Within r2SCAN+rVV10, one Sr atom on suspended graphene with a H-saturated double vacancy, each of its 4 edge atoms bearing one H (at the top of the penetration barrier) (remark: the spin state depends on the k-mesh) is found to have a Hirshfeld spin population of Sr, N↑ − N↓ of 0.00 Bohr magnetons and a net magnetic moment (spin) of 0 Bohr magnetons.